First-principles data

BiCdCaF (P4/nmm, #129), Sn incorporated on the Bi sublattice (SnBi), 1-in-8 replacement by GGA-PBEsol -> substitution energy E_sub -0.04 eV
YSc2N3 (C2/m) by GGA-PBE -> lattice parameter a 17.06 Å, b lattice parameter 3.286 Å, lattice parameter c 5.706 Å, theoretical density 4.865 g/cm3, mean nearest-neighbour distance 2.273 Å, β (conventional cell) 109.5 deg
NbNi3 (Pmmn), (100) surface, 8.4 Å film by r²SCAN -> DOS within ~0.2 eV of EF 0.691 states/eV per atom
Al3N2P (P3m1, #156), neutral Al vacancy (VAl) (site 3 of 6), pure-element reservoirs, 36-atom supercell by LDA (remark: doubtful: it includes the strain energy of another functional's geometry) -> formation energy E_f 5.13 eV
Cu4Ag3Pt (11-20) (R3m, #160), film thickness 6.8 Å by GGA-PBEsol -> E_vac − EF 4.52 eV
TiP-type HfP by r2SCAN+D3(BJ)-ATM+SOC -> DOS within ~0.4 eV of EF 0.266 states/eV per atom
Mo2Co2Ni (I4/mmm) by PET-OMat-S (machine-learned potential) -> single-crystal elastic constant C44 88.55 GPa, Hill-averaged Poisson ratio 0.376, longitudinal sound velocity vl (polycrystalline) 5.625 km/s, speed of sound (shear waves, polycrystal) 2.508 km/s, θD from the mean sound velocity 360.1 K
SnSiO4 (Cmmm), neutral Si vacancy, under +2% of biaxial strain in the (001) plane ({001} on the underlying tetragonal axes), 24-atom cell, from the pure elements by GGA-PBEsol -> formation energy E_f 13.51 eV
3C-SiC (110) (F-43m, #216), 10.8-Å-thick slab passivated with hydrogen by HSE06@PBE -> E_vac − E_VBM 5.67 eV
MnP-type NiGe (010), film thickness 6.9 Å by r²SCAN (remark: doubtful: it includes the strain energy of another functional's geometry) -> surface energy γ 1.61 J/m^2
ordered In0.4Ga0.6As (100) (C2, #5), film thickness 13.8 Å by GGA-PBEsol -> E_vac − E_VBM 4.72 eV
MgTi (110) (Pm-3m, #221), film thickness 7.1 Å by EAM (force field) -> surface energy γ 0.95 J/m^2
ordered Ba0.5Sr0.5Si2 (I-4m2, #119) by PET-OMAD-S (machine-learned potential) -> bulk modulus B0 51 GPa
Mn2SeSO8 (Amm2, #38) by LDA -> highest spin moment of any atom 4.287 μ_B
TiAl (C2/m), Nb substituting for Ti, 1 in 18 by SevenNet-l3i5 (machine-learned potential) -> substitution energy E_sub 0.12 eV
Ge2SiN4 (Pm, #6), neutral native Ge interstitial (Ge_i), cell size N_atoms = 28 by GGA-PBEsol -> maximum atomic displacement in the host lattice 2.042 Å
Si2SnGe (Pmm2), neutral Sn vacancy (site 1 of 2), 24-atom cell, from the pure elements by PET-OMAD-S (machine-learned potential) -> formation energy E_f 1.69 eV
SnNaN (11-20) (P63mc, #186), film thickness 6.6 Å by LDA (remark: doubtful: it includes the strain energy of another functional's geometry) -> surface energy γ 0.93 J/m^2
WSiC2 (R3m, #160), neutral Si antisite on the C site (SiC) (4-fold site), cell size N_atoms = 28 by GGA-PBEsol -> DOS within ~0.4 eV of EF 0.442 states/eV per atom
Bi2As2Se3Te3, 2D sheet by HSEsol (remark: doubtful) -> E_vac − E_VBM 6.20 eV
CaBe2Ge2 (P4/nmm) by GGA-PBE -> DOS within ~0.4 eV of EF 0.146 states/eV per atom
CoTiO3 (R-3), (0001) surface, 18.4 Å film by GGA-PBEsol -> surface energy γ 0.90 J/m^2
Pb2CGe (11-20) (R3m, #160), film thickness 8.1 Å by GGA-PBE (remark: doubtful: the cells may differ in a second way, such as a distortion that only some of them made, so their differences needn't come from the stated change) -> E_vac − EF 3.80 eV
cubic BiNa3 by GGA-PBEsol -> volume per atom 27.3 Å³/atom
Ge3Si3N8 (Pm) by PBE0 -> calculated widest gap in the density of states around EF 5.283 eV, calculated gap between the highest occupied and lowest unoccupied levels 5.283 eV
Al2GaP3 (100) (I-4m2, #119), film thickness 5.8 Å by HSE06@PBE -> calculated band gap 1.08 eV
MoTiSe2Te2 (P3m1, #156), neutral Te vacancy (VTe) (next to 3 Ti), cell size N_atoms = 24 by LDA -> DOS within ~0.4 eV of EF 0.282 states/eV per atom
Al3Ga3As3SbP2 (P31m, #157) by MACE-MPA-0+D3(BJ) (machine-learned potential) -> shear modulus (VRH average) 35.59 GPa, Hill-averaged Young's modulus 93.23 GPa, Γ-point frequency of the computational cell's topmost phonon branch 389.9 cm^-1, enthalpy of mixing ΔH_mix from the P3m1 end members GaAlAsSb and GaAlAsP -10.53 meV/atom, Hill-averaged Poisson ratio 0.309, empirically estimated Vickers hardness 5.375 GPa
C11b AlCr2 (I4/mmm, #139) by GGA-PBE -> formation energy per atom -0.09 eV per atom [observed: formation enthalpy -32.7 kJ/mol (C11)]
cubic Na2S (111), film thickness 7.5 Å by PBE+D3 -> E_vac − E_VBM 3.75 eV
alpha-AlLiO2 (R-3m, #166), neutral Al vacancy (VAl), cell size N_atoms = 28 by PBE+D3 -> total spin moment per cell 3 μ_B, highest spin moment of any atom 0.242 μ_B
MoTaS2Se2 (P3m1, #156), neutral Mo antisite on the Ta site (MoTa), -1.5% biaxial strain in the (0001) plane, 24-atom supercell by PBE+D3(BJ) -> DOS within ~0.4 eV of EF 0.314 states/eV per atom